Simulation summary

- methylated amorphous SiO2 (a model of SiOCH), with 2.8 Si-CH3 and 1.4 OH per nm², reaction Ru(tmm)(CO)3 → Ru(tmm)(CO)2* + CO (Ru(tmm)(CO)3 = tricarbonyl(trimethylenemethane)ruthenium) at a full inhibitor layer of (dimethylamino)dimethyl(3,3,3-trifluoropropyl)silane (bound by SiMe2(C2H4CF3)(NMe2) + H* → SiC5H10F3* + C2H7N; 0.7 per nm²), 1.45 nm² cell: rev-vdW-DF2//r²SCAN+rVV10 (remark: not checked against measurements; one patch of a glass that a learned potential made; the slab may have a lower form) transition-state energy (relative to the separated reactants) 1.45 eV, activation barrier (from the adsorbed state) 1.98 eV, shift of the transition-state energy by the inhibitor (inhibited less uninhibited surface, each at its best site) 0.24 eV, reaction energy (from the separated reactants to the adsorbed products) 1.45 eV, reaction energy (from the separated reactants to the separated products) 1.55 eV
- clean ruthenium (0001) surface, reaction Ru(dmpd)2 → C14H21Ru* + H* (by C-H scission; Ru(dmpd)2 = bis(2,4-dimethylpentadienyl)ruthenium) at a full inhibitor layer of (dimethylamino)trimethylsilane (bound by SiMe3(NMe2) → SiC5H14N* + ½ H2; 1.9 per nm²), less one molecule per cell,, supercell area of 1.57 nm²: optB88-vdW//r²SCAN+rVV10 (remark: not checked against measurements; the inhibitors move aside, over an unknown barrier) transition-state energy (relative to the separated reactants) -1.53 eV, activation barrier (from the adsorbed state) 0.10 eV, shift of the transition-state energy by the inhibitor (inhibited less uninhibited surface, each at its best site) 1.07 eV, reaction energy (from the separated reactants to the adsorbed products) -2.19 eV